Simulation summary

crystal; symmetry; system; functional; result
Zr₅CuSn₃; No. 193; -; r2SCAN meta-GGA; "density ρ 7.65 g/cm3; decomposition energy ΔE_d (compound minus competing phases) -16 meV/atom; crystal binding energy relative to isolated atoms 5.28 eV per atom; total DOS at the Fermi energy 0.75 per eV per atom"
spinel CdCr₂Se₄; No. 227; -; r2SCAN+U; "rigidity modulus 28 GPa; tensile modulus 74 GPa"
ZnRuO₄; No. 82; -; r2SCAN meta-GGA; "density ρ 3.33 g/cm3; decomposition energy ΔE_d (compound minus competing phases) 204 meV/atom; crystal binding energy relative to isolated atoms 4.15 eV per atom"
CuTi₆N₄; No. 166; -; r2SCAN meta-GGA; cell volume per atom 11.3 Å^3/atom
LaZn₁₁; No. 141; (110)-oriented surface; r2SCAN meta-GGA; electron work function 3.82 eV
Ba₅Sb₂O₂; No. 62; -; HSE06 hybrid DFT; ΔH_f -1.86 eV per atom
Nb₂Co₁₂P₇; No. 174; (21-31)-oriented surface; r2SCAN meta-GGA; surface energy σ 2.11 J m⁻²
La₄Bi₂Te; No. 122; -; r2SCAN meta-GGA; ΔH_f -1.25 eV per atom